DFT results

At the DFT (r2SCAN) level, a N-for-O substitution (N_{O}) (site 1 of 3) in ordered Mg0.8Zn0.2O (Immm) (substituted fraction x = 1/25) shows a total spin moment ms of the cell of 1 μ_B and a largest local spin magnetic moment μ_spin of 0.463 μ_B.